Simulation summary

formula  case  theory  remark  distance from V to its nearest bonded O neighbour [angstrom]  length of the longest vanadium–oxygen bond [angstrom]  V–O(surf) bond length [angstrom]  height along the surface normal, measured from the adsorbate-free slab's topmost heavy atom [angstrom]
α-cristobalite SiO2(101) surface with 4.9 single silanol groups per nm²  V atom (in C6H14O3V; bonded to 3 O, and to O of the surface) of the adsorbed product of the step O-H* + VO(OiPr)3 → O-VO(OiPr)2* + iPrOH, coverage = 0.61/nm2  r2SCAN+rVV10  the product may have lower forms  1.59  1.77  1.77  1.3